DFT-HSE06 predicts that an In dangling bond (backed by two As and one O) with added F near the interface of HfO2 on In-terminated InAs(001) (0.2 Å into the InAs from interface 1, the upper cation-terminated (001) face of InAs against HfO2) (remark: one site in one model; shallow levels aren't counted; a lower structure may be missing; the passivant also bonds to other atoms) has a lowest-energy charge state over the entire InAs bandgap of 0.00 e.